First-principles data

When the (0001) surface of trigonal C3Hg4Ti4 [P-3m1, #164] is calculated with DFT-r2SCAN, the E_surf is 0.43 J m-2.

We ran DFT-HSE06 on SeS2 [C2] and found that its calculated Eg is 2.34 eV.

We ran DFT-r2SCAN on tetragonal GaInN4SnZn [P-421m, #113] and found that its bulk modulus K is 158 GPa.

We ran DFT-r2SCAN on triclinic F2Hf6O11 [P-1, #2] and found that its shear elastic modulus is 71 GPa and its Young's modulus E is 174 GPa.